{"compound": "Hf", "space_group": "P63/mmc", "system": "in shear on (10-10) along [-12-10], other stresses relaxed", "method": "DFT (r2SCAN)", "strain normal to the shear plane at 1.4% shear strain [%]": 0.0, "strain normal to the shear plane at 3.5% shear strain [%]": 0.1, "strain normal to the shear plane at 7% shear strain [%]": 0.6, "strain normal to the shear plane at 8.8% shear strain [%]": 1.0, "strain normal to the shear plane at 10.5% shear strain [%]": 1.6, "strain normal to the shear plane at 11.2% shear strain [%]": 1.9}
{"compound": "elementary step CH3CH(CH)N* → CH3C(CH)N* + H* at the Co/Si-terminated (110) surface of CoSi2", "method": "harmonic transition-state theory on optB88-vdW//rev-vdW-DF2", "remark": "the same calculation in rev-vdW-DF2 missed its lab check on barriers", "log10 of the forward rate constant in s⁻¹ at 200 °C": 6.5, "log10 of the forward rate constant in s⁻¹ at 300 °C": 7.7, "log10 of the forward rate constant in s⁻¹ at 400 °C": 8.6, "log10 of the reverse rate constant in s⁻¹ at 300 °C, per site at unit coverages": 6.7}
{"compound": "amorphous In-Ga oxide (In:Ga = 1:1)", "system": "O atom (bonded to 4 In; to 5 In without the defect; 3.66 Å from the defect) at an O vacancy holding one H (charge +1; as H on metal; the missing O was bonded to 3 In and 1 Ga; nearest metals In at 2.5 Å, In at 2.5 Å, In at 2.7 Å, Ga at 2.7 Å and In at 3.0 Å)", "method": "DFT (r2SCAN)", "remark": "such values missed their lab check; a learned potential made the glass; includes a lasting rearrangement of the glass", "¹⁷O quadrupole coupling C_Q (eQV_zz/h) [MHz]": -1.67, "EFG asymmetry parameter η": 0.71}
{"compound": "Br-adsorbed GaAs(110) (θ = 5.9 Br/nm², initially adsorbate-free surface)", "system": "simulation cell with a 1.35 nm² cross-section parallel to the surface", "method": "HSE06//r2SCAN+rVV10", "remark": "a rebuilt layer, which a real surface needn't reach; r2SCAN+rVV10 missed its lab check on level shifts", "ΔV_vac relative to the unmodified surface, referenced to the bulk-like potential in the slab interior [eV]": 1.20}
{"compound": "dissociation of adsorbed CH3O into HCHO* and H* on Al-terminated Ni2Al3(10-11)", "method": "RPBE//rev-vdW-DF2", "remark": "the saddle is mainly another motion than the bond's breaking", "energy barrier for the surface reaction from the adsorbed initial state [eV]": 1.62}
{"compound": "(111)-oriented bixbyite In2O3 with a hydroxylated surface (bridging OH: 3.4 nm⁻²)", "system": "band of the skeletal bend at Mo bonded to Cl and three O (mixed with the skeletal bend at In bonded to six O; In-O stretch of O bonded to In and Mo; 2 modes per cell) at the reacting site after the step O-H* + MoO2Cl2 → O-MoO2Cl* + HCl, cell covering 1.8 square nanometres", "method": "r2SCAN+rVV10", "remark": "the product may have lower forms", "contribution of the assigned motion to the band [%]": 48}
{"compound": "(001) facet of SnF4", "system": "reaction SnI* + F* + SiI4(g) → SnI2* + SiFI3(g) at a top Sn atom (originally bonded to 6 F), simulation cell with a 1.65 nm² cross-section parallel to the surface", "method": "r2SCAN+rVV10", "remark": "not checked against measurements; a state may be metastable", "reaction energy of the ligand's uptake [eV]": 0.17}
{"compound": "amorphous In-Zn oxide (In:Zn = 5:1)", "system": "O atom (bonded to 3 In and 1 Zn; 3.27 Å from the defect) at an O vacancy with one H 2.1 Å away (charge -1; as H on metal; the missing O was bonded to 3 In; the metals nearest to the vacant site are In at 1.7 Å, In at 1.8 Å, In at 2.2 Å, In at 3.6 Å and In at 3.9 Å)", "method": "DFT (r2SCAN)", "remark": "such values missed their lab check; a learned potential made the glass; the structure isn't a minimum in HSE06; metals trap two of the electrons, and in HSE06 such forms are almost never as stable as charge +1", "¹⁷O quadrupole coupling C_Q (eQV_zz/h) [MHz]": 1.97, "EFG asymmetry parameter η": 0.75}
{"compound": "aqueous-phase scission of the scandium–oxygen bond in Sc(OH)2(H2O)-OSc(OH)2(H2O) (a molecular model for Sc2O3) by H2O2 (whose oxygen–oxygen bond stays intact)", "system": "3 addl. explicit H2O, 1 M etchant, alt. path (not lowest found), ligand association at the metal first", "method": "ωB97M-V/C-PCM//B3LYP-D4", "remark": "this method missed its lab check; the metal has fewer neighbors than in many solids, so may react far more easily than its film; the metal may hold too few waters; ωB97M-V's barriers on metals are below measured ones; forms with a further bridge, which can be much lower, were left out", "ΔG‡ at 25 °C (maximum rise in G from the reactants or any prior minimum) [kJ/mol]": 57.2}
{"compound": "gas-phase ion-pair formation e⁻ + Mg(OH)(Me-amd) → Mg(Me-amd)⁺ + OH⁻ + e⁻", "system": "Me-amd: N,N'-dimethylacetamidinato", "method": "CCSD(T)//ωB97X-D3(BJ)", "remark": "not checked against measurements", "0 K thermochemical limit for the reaction [eV]": 8.98}
{"compound": "amorphous Ni50Ta50 with one Ni atom replaced by Nb", "system": "arithmetic mean over sites", "method": "RPBE on r2SCAN geometries", "remark": "not checked against measurements; a learned potential made the glass; some hops end in hardly any well; only 1 site gave a value; sites were chosen for an easy hop of the host's atom", "jump barrier into an adjacent nickel vacancy [eV]": 2.55}
{"compound": "tungsten cluster (n = 6) on a bare monoclinic-phase ZrO2(-111) substrate", "system": "most stable three-dimensional or standing geometry", "method": "r2SCAN+rVV10", "smallest W-W separation within the cluster [angstrom]": 2.34, "d_min to surface O [angstrom]": 2.02, "Σq_Bader over the cluster atoms [e]": 1.10, "sum of the Hirshfeld spin moments of the cluster atoms [Bohr magnetons]": 1.5, "E_adh (vs. isolated cluster at its as-adsorbed geometry, positive if bound) [eV]": 9.41}
{"compound": "single Bi atom adsorbed at a close-packed step of Al(100)", "method": "transition-state theory on r2SCAN+rVV10", "remark": "this method missed its lab check on barriers; the prefactor is assumed, and may be tenfold off", "per-path rate constant for interlayer exchange down the step at 25 °C [s⁻¹]": 1.2e-06, "per-path rate constant for interlayer exchange down the step at 100 °C [s⁻¹]": 0.0050, "per-path rate constant for interlayer exchange down the step at 250 °C [s⁻¹]": 69, "per-path rate constant for interlayer exchange down the step at 400 °C [s⁻¹]": 14000}
{"compound": "C diffusion along the Σ7 (111) twist grain boundary in fcc Cu", "method": "DFT (r2SCAN)", "remark": "this method missed its lab check", "energy barrier for interstitial carbon migration parallel to [3-2-1] [eV]": 0.78, "energy barrier for interstitial carbon migration parallel to [14-5] [eV]": 0.78}
{"compound": "Mo segregated at the Σ9 (114)[1-10] symmetric tilt grain boundary in fcc Rh", "system": "one solute per 1.23 nm² of boundary area", "method": "DFT (r2SCAN)", "remark": "only its sign was checked against measurements; the host has moments that may be an artifact; the fracture surfaces are metastable", "solute-induced change in the work of separation per solute atom in the Rice-Wang model, lowest-energy site on either fracture surface (negative = embrittling) [eV]": -0.25, "solute-induced change in work of separation, with the solute at its most stable site on either fracture surface [J/m2]": -0.03}
{"compound": "Zr(NMe2)4 adsorbed on a free monolayer of WSe2", "system": "molecularly adsorbed at 0.66 per nm²", "method": "RPBE-D3//r2SCAN+rVV10", "remark": "not checked against measurements", "adsorption energy, negative when adsorption is favourable [eV]": -0.91}